DFT results

Formula  Symmetry  System  Method  Remark  Result
cubic Al2La  Fd-3m  La self-interstitial, in an open site, not as a dumbbell, lowest such form found  PBEsol + dilute-defect thermodynamics with r2SCAN vibrations  not checked against measurements  log10 of the equilibrium defect concentration per lattice site at 400 °C in the stoichiometric crystal -40.0; log10 ceq (per lattice site) at 400 °C, Al-rich by 0.2 at.% -45.7; log10 ceq (per lattice site) at 400 °C, La-rich by 0.2 at.% -33.2
a 2-atom Al cluster on 4H-SiC(0001), with one H on each top Si atom  -  unreacted with the surface  HSE06+D3(BJ)//r2SCAN+rVV10  the same calculation in r2SCAN+rVV10 missed its lab check  energy of the heaped or upright form less the flat-lying form 0.48 eV